rhombohedral calcium disilicide (R-3m, rhombohedral), off-center O on the Si site, the 6c Si site whose nearest neighbor is Si at 2.43 Å; DFT-r2SCAN; defect relaxation volume (192-site supercell): 1.0 Å^3; distance from the point-defect atom to the closest silicon atom: 1.74 Å; off-center displacement of the O defect atom: 1.13 Å; Bader charge on the O point-defect atom: -1.61 e
wurtzite AlN (P63mc), B on Al's site next to B on Al's site, in its lowest form at each charge; DFT-r2SCAN (remark: the pair may not be bound; not checked against measurements); relaxation volume in charge state 0: -20.0 Å^3; rate of change of formation energy with (001) in-plane biaxial tensile strain at charge 0: 403 meV/%; strain sensitivity of the defect formation energy under [100] uniaxial tensile stress, signed minimum over orientations (q = 0): 142 meV/%; highest slope of formation energy vs. tensile strain among defect orientations, uniaxial stress along [100], charge 0: 145 meV/%